cubic perovskite SrFeO3 (Pm-3m) / MS2 / volume: 11.1 Å³/atom